Computed values

Within r2SCAN+rVV10, Cs2PdAuBr6 (I4/mmm) is found to have a wavelength (dip in reflectance) of 410 nm and a reflectance (dip in reflectance) of 4 %.

Cs3MoS4 (Pnma) was studied in r2SCAN+rVV10, where its formation energy equals -1.2 eV per atom.

Sc3SnO (#127) was studied in DFT-r2SCAN, where its plasma frequency equals 2.36 eV, its rms Fermi velocity equals 2.51 ×10⁵ m/s, its resistivity times mean free path equals 23.5 ×10⁻¹⁶ Ω m², its lowest plasma frequency equals 2.17 eV, its highest plasma frequency equals 2.71 eV and its resistivity times mean free path along best axis equals 16.8 ×10⁻¹⁶ Ω m².

Within DFT-r2SCAN, Sc9Al3O2 (#164) is found to have an electrons per atom (filled shells, Sc 3d) of 1.8, a band centre from the Fermi level (filled shells, Sc 3d) of -1.63 eV, an electrons per atom (filled shells, Al 3p) of 2.8, a band centre from the Fermi level (filled shells, Al 3p) of -2.06 eV, an electrons per atom (filled shells, O 2p) of 4.9 and a band centre from the Fermi level (filled shells, O 2p) of -6.98 eV.